Computed values

With ωB97X-D3(BJ), we obtain for the exit-channel complex of the gas-phase WO2Cl2 + Ga(CH3)3 → WO2(CH3)Cl + Ga(CH3)2Cl ligand exchange (multiplicity: singlet) a distance between the Ga and Cl atoms that become bonded in the reaction of 2.35 Å and a Mayer bond order of the new Ga–Cl bond made by the reaction of 0.53. Calculations on the reactant-side complex (gas-phase ligand exchange, Ta(CH3)3Cl2 + Ga(CH3)3 → Ta(CH3)4Cl + Ga(CH3)2Cl) (multiplicity: singlet) with ωB97X-D3(BJ) yield a distance between the Ga and Cl atoms that become bonded in the reaction of 2.35 Å and a Mayer bond order of the new Ga–Cl bond made by the reaction of 0.49. With ωB97X-D3(BJ), we obtain for the exit-channel complex of the gas-phase MoOCl4 + Ga(CH3)3 → MoO(CH3)Cl3 + Ga(CH3)2Cl ligand exchange (multiplicity: singlet) a distance between the Ga and Cl atoms that become bonded in the reaction of 2.32 Å and a Mayer bond order of the new Ga–Cl bond made by the reaction of 0.57.